Ba3Ga2(HPO3)6 (R-3)
functional: DFT (r2SCAN)
mean Bader atomic volume of barium: 24.1 Å^3
mean Bader atomic volume of gallium: 6.7 Å^3
mean Bader atomic volume of hydrogen: 10.2 Å^3
mean Bader atomic volume of phosphorus: 3.6 Å^3
mean Bader atomic volume of oxygen: 15.3 Å^3

Cr3Co3B8 (Pmm2)
functional: DFT (r2SCAN)
mean Bader atomic volume of chromium: 8.1 Å^3
mean Bader atomic volume of cobalt: 8.9 Å^3
mean Bader atomic volume of boron: 7.0 Å^3

BaMnBr4 (I41/amd)
functional: r2SCAN+U+rVV10
mean Bader atomic volume of barium: 27.3 Å^3
mean Bader atomic volume of manganese: 15.1 Å^3
mean Bader atomic volume of bromine: 42.8 Å^3

HgGeS (P3m1)
functional: r2SCAN+rVV10
mean Bader atomic volume of mercury: 31.4 Å^3
mean Bader atomic volume of germanium: 19.1 Å^3
mean Bader atomic volume of sulfur: 24.5 Å^3

NpHf2Se6 (C2/m)
functional: r2SCAN+rVV10
mean Bader atomic volume of neptunium: 19.9 Å^3
mean Bader atomic volume of hafnium: 13.2 Å^3
mean Bader atomic volume of selenium: 33.4 Å^3

C6H8N10S2Zn (P-1)
functional: r2SCAN+rVV10
mean Bader atomic volume of zinc: 11.6 Å^3
mean Bader atomic volume of carbon: 10.1 Å^3
mean Bader atomic volume of nitrogen: 14.9 Å^3
mean Bader atomic volume of hydrogen: 4.7 Å^3
mean Bader atomic volume of sulfur: 23.7 Å^3

CaMg2Rh2 (P4/mbm)
functional: DFT (r2SCAN)
mean Bader atomic volume of calcium: 13.8 Å^3
mean Bader atomic volume of magnesium: 5.9 Å^3
mean Bader atomic volume of rhodium: 31.4 Å^3

LaPdIn6 (P4/mmm)
functional: DFT (r2SCAN)
mean Bader atomic volume of lanthanum: 27.2 Å^3
mean Bader atomic volume of palladium: 22.0 Å^3
mean Bader atomic volume of indium: 25.4 Å^3

GaTa2F11 (Ibam)
functional: DFT (r2SCAN)
mean Bader atomic volume of gallium: 22.2 Å^3
mean Bader atomic volume of tantalum: 8.8 Å^3
mean Bader atomic volume of fluorine: 15.0 Å^3

La3Cd2As6 (C2/m)
functional: DFT (r2SCAN)
mean Bader atomic volume of lanthanum: 21.9 Å^3
mean Bader atomic volume of cadmium: 21.3 Å^3
mean Bader atomic volume of arsenic: 27.5 Å^3

Sc2Zn15In2 (R-3m)
functional: DFT (r2SCAN)
mean Bader atomic volume of scandium: 13.0 Å^3
mean Bader atomic volume of zinc: 15.6 Å^3
mean Bader atomic volume of indium: 21.0 Å^3

Ca3Ni6GaB2 (R-3m)
functional: DFT (r2SCAN)
mean Bader atomic volume of calcium: 12.6 Å^3
mean Bader atomic volume of nickel: 15.0 Å^3
mean Bader atomic volume of gallium: 19.4 Å^3
mean Bader atomic volume of boron: 8.3 Å^3

Ag3Cd2RuO6 (C2/m)
functional: DFT (r2SCAN)
mean Bader atomic volume of silver: 21.2 Å^3
mean Bader atomic volume of cadmium: 14.3 Å^3
mean Bader atomic volume of ruthenium: 9.8 Å^3
mean Bader atomic volume of oxygen: 12.2 Å^3

AlIrCl6 (C2)
functional: r2SCAN+rVV10
mean Bader atomic volume of aluminum: 4.2 Å^3
mean Bader atomic volume of iridium: 14.7 Å^3
mean Bader atomic volume of chlorine: 26.2 Å^3

Mg2As (I4/mmm)
functional: DFT (r2SCAN)
mean Bader atomic volume of magnesium: 6.6 Å^3
mean Bader atomic volume of arsenic: 40.6 Å^3

RbNa2SbS4 (I-42m)
functional: r2SCAN+rVV10
mean Bader atomic volume of rubidium: 27.9 Å^3
mean Bader atomic volume of sodium: 10.7 Å^3
mean Bader atomic volume of antimony: 18.6 Å^3
mean Bader atomic volume of sulfur: 38.5 Å^3

Hf5TaN6 (C2/m)
functional: DFT (r2SCAN)
mean Bader atomic volume of hafnium: 10.8 Å^3
mean Bader atomic volume of tantalum: 12.6 Å^3
mean Bader atomic volume of nitrogen: 11.7 Å^3

Ca3Y5 (P4/mmm)
functional: DFT (r2SCAN)
mean Bader atomic volume of calcium: 32.5 Å^3
mean Bader atomic volume of yttrium: 38.2 Å^3

BaLa3(BO3)4 (R32)
functional: DFT (r2SCAN)
mean Bader atomic volume of barium: 25.1 Å^3
mean Bader atomic volume of lanthanum: 19.6 Å^3
mean Bader atomic volume of boron: 1.7 Å^3
mean Bader atomic volume of oxygen: 17.6 Å^3

Zr3Mn4Ge4 (Immm)
functional: DFT (r2SCAN)
mean Bader atomic volume of zirconium: 15.2 Å^3
mean Bader atomic volume of manganese: 13.5 Å^3
mean Bader atomic volume of germanium: 20.9 Å^3

Li2WSiN4 (I-4)
functional: DFT (r2SCAN)
mean Bader atomic volume of lithium: 3.3 Å^3
mean Bader atomic volume of tungsten: 11.8 Å^3
mean Bader atomic volume of silicon: 3.3 Å^3
mean Bader atomic volume of nitrogen: 17.3 Å^3

NbMoRhPt (Pmmm)
functional: DFT (r2SCAN)
mean Bader atomic volume of niobium: 12.5 Å^3
mean Bader atomic volume of molybdenum: 14.1 Å^3
mean Bader atomic volume of rhodium: 16.0 Å^3
mean Bader atomic volume of platinum: 18.6 Å^3

Na2AgHgCl5 (Cmc2_1)
functional: r2SCAN+rVV10
mean Bader atomic volume of sodium: 9.8 Å^3
mean Bader atomic volume of silver: 22.3 Å^3
mean Bader atomic volume of mercury: 19.7 Å^3
mean Bader atomic volume of chlorine: 30.9 Å^3

ZrNi4Zn (F-43m)
functional: DFT (r2SCAN)
mean Bader atomic volume of zirconium: 12.9 Å^3
mean Bader atomic volume of nickel: 12.4 Å^3
mean Bader atomic volume of zinc: 13.0 Å^3

MnP-type PdSn
functional: DFT (r2SCAN)
mean Bader atomic volume of palladium: 19.3 Å^3
mean Bader atomic volume of tin: 19.6 Å^3

Ag2HfF6 (P2_1/c)
functional: DFT (r2SCAN)
mean Bader atomic volume of silver: 20.4 Å^3
mean Bader atomic volume of hafnium: 9.7 Å^3
mean Bader atomic volume of fluorine: 15.4 Å^3

Sc6TeSe3S2 (C2/m)
functional: DFT (r2SCAN)
mean Bader atomic volume of scandium: 11.5 Å^3
mean Bader atomic volume of tellurium: 34.2 Å^3
mean Bader atomic volume of selenium: 29.8 Å^3
mean Bader atomic volume of sulfur: 25.8 Å^3

Y5Pt2Bi (I4/mcm)
functional: DFT (r2SCAN)
mean Bader atomic volume of yttrium: 18.6 Å^3
mean Bader atomic volume of platinum: 34.9 Å^3
mean Bader atomic volume of bismuth: 45.4 Å^3

C28H22N2Nd2O18 (P-1)
functional: r2SCAN+rVV10
mean Bader atomic volume of nitrogen: 11.8 Å^3
mean Bader atomic volume of hydrogen: 4.5 Å^3
mean Bader atomic volume of neodymium: 15.6 Å^3
mean Bader atomic volume of carbon: 9.2 Å^3
mean Bader atomic volume of oxygen: 15.7 Å^3

Mg3Au2In3 (P-62m)
functional: DFT (r2SCAN)
mean Bader atomic volume of magnesium: 6.4 Å^3
mean Bader atomic volume of gold: 31.3 Å^3
mean Bader atomic volume of indium: 27.8 Å^3

InTeS2 (R-3m)
functional: r2SCAN+rVV10
mean Bader atomic volume of indium: 14.9 Å^3
mean Bader atomic volume of tellurium: 34.1 Å^3
mean Bader atomic volume of sulfur: 25.8 Å^3

C17H8Fe2O5 (P-1)
functional: r2SCAN+rVV10
mean Bader atomic volume of iron: 9.4 Å^3
mean Bader atomic volume of hydrogen: 6.2 Å^3
mean Bader atomic volume of carbon: 10.0 Å^3
mean Bader atomic volume of oxygen: 19.6 Å^3